DFT results

Cu in fcc Rh (at the Σ3 (111)[1-10] coherent twin STGB), GB solute coverage = 1.33 atoms nm⁻² by RPBE (remark: the same calculation in r2SCAN missed its lab check) => E_seg at the most stable site (reference: most stable site in bulk Rh, negative = bound) -0.09 eV